Calculated properties

We ran DFT (PBE) on Pt2HgIn (P4/mmm) and found that its calculated bandgap is 0.00 eV.
We ran DD-r2SCANH on pure-silica chabazite (silicon dioxide) (No. 166) and found that its calculated bandgap is 11.58 eV. Experiment gives SiO2 (phase not stated) a band gap of 9.0 eV (indirect).